hybrid DFT (HSE06) run on V_N near the interfaces of SiO₂ on polar-terminated GaN, 5.9 Å deep in GaN from interface 2, the N-polar (0001̄) face of GaN in contact with SiO₂, 4-fold Ga coordinated (remark: one site in one model; a metastable level; this method missed its lab check) finished: transition level above valence band of GaN (+2/+1) = 0.40 eV, transition level below conduction band of GaN (+2/+1) = 2.82 eV, transition level above valence band of amorphous SiO2 (+2/+1) = 1.47 eV, transition level below conduction band of amorphous SiO2 (+2/+1) = 6.00 eV